Simulation summary

Cs2CaSnO4 (P-1), P-1 order by SevenNet-l3i5 (machine-learned potential) => aggregate shear-wave velocity V$_S$ 2.533 km/s, θ$_D$ from the mean sound velocity 320.4 K
tetragonal Ca$_4$Bi$_2$O (I4/mmm, No. 139) by GGA-PBEsol => mean atomic volume 26 Å3/atom
monoclinic Sr$_3$Hg$_2$P$_4$ (C2/m, No. 12) by r²SCAN => compression modulus 54 GPa
monoclinic La$_4$Fe$_4$AlGa (C2, No. 5) by GGA-PBEsol => calculated density 7.346 g/cm³, ⟨d$_{NN}$⟩ 2.569 Å, cell parameter a 9.297 Å, b 5.646 Å, unit-cell edge length c 7.797 Å, conventional unit cell angle β 104.7 °
orthorhombic FeCo$_2$B (Pnma, No. 62), -1% biaxial strain parallel to (100) by MACE-MPA-0 (machine-learned potential) => strain energy per atom 1.830 meV atom⁻¹, ⟨σ$_∥$⟩ (tension positive) -3.019 GPa
monoclinic InAl$_2$As$_3$ (Cm, No. 8), Imm2 site ordering by r²SCAN => mean atomic volume 25 Å3/atom
Cu6Pb (R-3m) by MACE-MPA-0 (machine-learned potential) => lowest q = 0 optical phonon frequency ν$_{opt}$ (minus sign if imaginary) 43.33 cm⁻¹
HfTiIr2Co2Ga2 (P-4m2) by HSE (remark: doubtful: it includes the strain energy of another functional's geometry) => E$_f$ -0.9 eV/atom
monoclinic Cs$_2$Cu$_2$CrTe$_4$ (C2/m, No. 12) by r²SCAN => ⟨d$_{NN}$⟩ (Cs site, 14-fold coordination) 4.016 Å
cubic Mn$_6$FeInO$_2$ (Fm-3m, No. 225), -1.2% biaxial strain parallel to (001) by r²SCAN => total magnetic moment per atom 2.5 Bohr magnetons per atom
hexagonal zinc(II) sulfide by HSE => E$_f$ -1.0 eV/atom; vs experiment: ZnS (β, F-43m): formation enthalpy -203 kJ/mol
BaAg2SnSe3Te (P1) by SevenNet-0 (machine-learned potential) => compression modulus 22 GPa
3R-copper indium oxide, -0.5% uniaxial strain parallel to [1-100] by GGA-PBEsol (remark: doubtful) => ε(0) 9
In4BP3As2 (Imm2) by r²SCAN => E$_f$ -0.2 eV/atom
tetragonal Mn$_4$CoPtNi$_4$ (P4/m, No. 83) by v2-sregTM (remark: not the ground state) => electronic density of states near the Fermi level (within about 0.2 eV) 0.797 states/eV per atom, near-E$_F$ spin polarization 29.14 %, highest spin magnetic moment among all atomic sites 3.193 μB
orthorhombic NbNi (Pmma, No. 51) by DFT-LDA => electronic density of states near the Fermi level (within about 0.2 eV) 1.109 states/eV per atom, Fermi-surface average of v$_F$ 2.967 10⁵ m/s
Mn2CoMg (F-43m) by GGA-PBEsol (remark: not the ground state) => calculated density 6.166 g/cm³, ⟨d$_{NN}$⟩ 2.566 Å, cell parameter a 5.925 Å, ⟨d$_{NN}$⟩ (Mg site, 8-fold coordination) 2.566 Å
tetragonal BaMgPF (P4/nmm, No. 129) by HSE => calculated band gap 2.5 eV
tetragonal Cd$_5$S$_4$Se (I4/m, No. 87), +2% uniaxial strain parallel to [001] by r²SCAN => avg. transverse strain ε$_T$ -0.526 %
orthorhombic BaIr$_2$Cd$_5$ (Immm, No. 71), lattice parameters set to BaIr$_2$In$_5$ values by r²SCAN => calculated band gap 0.0 eV
triclinic Li$_3$Cu$_3$P$_2$S$_8$ (P1, No. 1) by HSE => E$_f$ -0.7 eV/atom
CrZn3 (I4/mmm) by GGA-PBEsol => c$_{13}$ 84.04 GPa, c$_{33}$ 145.3 GPa, c$_{44}$ 87.98 GPa, highest spin magnetic moment among all atomic sites 2.637 μB, Poisson's ratio (Hill) 0.260, longitudinal acoustic velocity (polycrystalline average) 4.956 km/s
Ba2HgNRu (P4/mmm, #123) by GGA-PBEsol => electronic density of states near the Fermi level (within about 0.2 eV) 0.509 states/eV per atom, Hill-averaged shear modulus G$_H$ 30.17 GPa, Hill-averaged Young's modulus 78.28 GPa, c$_{11}$ 103.5 GPa, c$_{12}$ 16.28 GPa, c$_{13}$ 31.46 GPa
trigonal PbNi$_2$Br$_6$ (P-31m, No. 162) by rVV10 => hole conductivity effective mass (directional harmonic mean) 1.504 m_0, Hill-averaged shear modulus G$_H$ 6.98 GPa, Hill-averaged Young's modulus 19.07 GPa, c$_{11}$ 57.46 GPa, c$_{12}$ 23.10 GPa, c$_{13}$ 10.56 GPa